{"compound": "tetragonal Pt3Ag5", "space_group": "#123", "method": "HSE06", "remark": "doubtful: it includes the strain energy of another functional's geometry", "energy per atom referenced to the R-3m structure [meV atom⁻¹]": 39.24}